Calculated properties

Pb2Sb2O7 (No. 74) / HSE06 / ρ 8.345 g/cm³ / average nearest-neighbour interatomic distance 2.059 Å / cell parameter a 7.488 Å / b-axis length 10.44 Å / length of lattice vector c 7.837 Å / average distance from the Pb site to its 8 nearest neighbors 2.680 Å
Zn3V2O8 (No. 2) / HSE06 / ρ 4.324 g/cm³ / average nearest-neighbour interatomic distance 1.759 Å / cell parameter a 5.264 Å / b-axis length 5.327 Å / length of lattice vector c 6.774 Å / mean first-shell distance at the Zn site 2.037 Å [experiment: Zn3V2O8 (Cmce): density = 5000 kg/m³]